Calculated properties

We ran DFT (PBEsol) on polar orthorhombic (Pca21) Hf₀.₅Zr₀.₅O₂ with Ta on 12.5% of the cation sites and N on 6.25% of the anion sites (stress-free, one quasi-random Hf14Zr14Ta4O60N4 cell, uniform polarization reversal with the polar and spacer layers swapping roles) (remark: not checked against measurements; another path to the same state is lower) and found that its polarisation switching barrier is 102.5 meV per formula unit.
We ran r²SCAN+rVV10 on HfO₂:Er (Pca2₁, 6.25% cation-site substitution, 1.56% of O sites vacant for charge balance) ((001) film at +2% biaxial strain, one quasi-random Hf30Er2O63 cell, uniform polarization reversal with oxygen crossing the cation planes, through Pbcm) (remark: not checked against measurements) and found that its polarisation switching barrier is 168.0 meV per formula unit, its reaction energy of polarization switching, E_final − E_initial, without dopant rearrangement is 3.7 meV per formula unit and its P_s = ΔP/2 along the c axis is 69.7 μC/cm².
When the polar Pca2₁ phase of ZrO₂ doped with N on 3.12% of anion sites and compensated by vacancies on 1.56% of O sites ((001) film at 0% biaxial strain, Zr32O61N2 cell, uniform polarization reversal with the polar and spacer layers swapping roles) is calculated with HSE06 on r²SCAN+rVV10 geometries (remark: not checked against measurements), the polarisation switching barrier is 48.1 meV per formula unit.
When HfO₂:Y (Pca2₁, 6.25% cation-site substitution, 1.56% of O sites vacant for charge balance) ((111) film at 0% biaxial strain, one quasi-random Hf30Y2O63 cell, uniform polarization reversal through the tetragonal structure) is calculated with DFT (LDA) (remark: not checked against measurements), the polarisation switching barrier is 60.9 meV per formula unit, the reaction energy of polarization switching, E_final − E_initial, without dopant rearrangement is 16.3 meV per formula unit and the P_s = ΔP/2 along the c axis is 51.7 μC/cm².
When the polar Pca2₁ phase of ZrO₂ doped with C on 1.56% of anion sites and compensated by vacancies on 1.56% of O sites (stress-free, Zr32CO62 cell, uniform polarization reversal with the polar and spacer layers swapping roles) is calculated with r²SCAN+rVV10 (remark: not checked against measurements), the polarisation switching barrier is 30.9 meV per formula unit, the reaction energy of polarization switching, E_final − E_initial, without dopant rearrangement is 15.7 meV per formula unit and the P_s = ΔP/2 along the c axis is 47.8 μC/cm².
When Hf₀.₅Zr₀.₅O₂:(Sc,Mo) in the polar Pca2₁ phase, on 12.5% and 6.25% of cation sites respectively (stress-free, one quasi-random Hf13Zr13Sc4Mo2O64 cell, uniform polarization reversal with oxygen crossing the cation planes, through Pbcm) is calculated with DFT (PBEsol) (remark: not checked against measurements), the polarisation switching barrier is 158.3 meV per formula unit, the reaction energy of polarization switching, E_final − E_initial, without dopant rearrangement is 0.8 meV per formula unit and the P_s = ΔP/2 along the c axis is 71.4 μC/cm².
We ran DFT (r2SCAN) on HfO₂:La (Pca2₁, 6.25% cation-site substitution, 1.56% of O sites vacant for charge balance) ((111) film at -1% biaxial strain, one quasi-random Hf30La2O63 cell, uniform polarization reversal with oxygen crossing the cation planes, through Pbcm) (remark: not checked against measurements) and found that its polarisation switching barrier is 159.8 meV per formula unit, its reaction energy of polarization switching, E_final − E_initial, without dopant rearrangement is 9.3 meV per formula unit and its P_s = ΔP/2 along the c axis is 66.7 μC/cm².
When wurtzite ZnO:La with 4.17% cation-site substitution and 2.08% of cation sites vacant for charge compensation (stress-free, one quasi-random Zn45La2O48 cell, lowest unconstrained path found for polarization reversal in 48 formula units) is calculated with DFT (r2SCAN) (remark: not checked against measurements), the polarisation switching barrier is 49.1 meV per formula unit.
We ran r²SCAN+rVV10 on Hf₀.₂₅Zr₀.₇₅O₂:La (Pca2₁, 12.5% cation-site substitution, 3.12% of O sites vacant for charge balance) (stress-free, one quasi-random Zr21Hf7La4O62 cell, lowest unconstrained path found for polarization reversal in 32 formula units) (remark: not checked against measurements; the polar phase is strongly distorted) and found that its polarisation switching barrier is 59.1 meV per formula unit.
We ran DFT (PBEsol) on Hf₀.₅Zr₀.₅O₂:(Ge,Ti) in the polar Pca2₁ phase, on 3.12% and 3.12% of cation sites respectively (stress-free, one quasi-random Hf15Zr15GeTiO64 cell, uniform polarization reversal with oxygen crossing the cation planes, through Pbcm) (remark: not checked against measurements) and found that its polarisation switching barrier is 146.4 meV per formula unit, its reaction energy of polarization switching, E_final − E_initial, without dopant rearrangement is -0.5 meV per formula unit and its P_s = ΔP/2 along the c axis is 71.9 μC/cm².
When Hf₀.₅Zr₀.₅O₂:Zn (Pca2₁, 3.12% cation-site substitution, 1.56% of O sites vacant for charge balance) ((001) film at +2% biaxial strain, one quasi-random Zr16Hf15ZnO63 cell, uniform polarization reversal with oxygen crossing the cation planes, through Pbcm) is calculated with HSE06 on r²SCAN+rVV10 geometries (remark: not checked against measurements), the polarisation switching barrier is 185.0 meV per formula unit.
When Hf₀.₂₅Zr₀.₇₅O₂:Sc (Pca2₁, 6.25% cation-site substitution, 1.56% of O sites vacant for charge balance) (stress-free, one quasi-random Zr23Hf7Sc2O63 cell, lowest unconstrained path found for polarization reversal in 32 formula units) is calculated with DFT (LDA) (remark: not checked against measurements; its saddle is one of uniform reversal), the polarisation switching barrier is 27.1 meV per formula unit.